Compound; Symmetry; Method; Atomic volume [Å^3/atom]
Ba₃Sr₃BiSb₂Cl₃; Cm; hybrid DFT (HSE06); 38.5
Ti₈Ta; I4/mmm; EAM (force field); 17.9